Computed values

crystal, symmetry, system, theory, average distance between Mo and its 12 nearest neighbours [angstrom], average distance between W and its 12 nearest neighbours [angstrom]
MoWPt₄Co₂, #12, 2 + 2 superlattice, DFT (PBEsol), 2.688, 2.684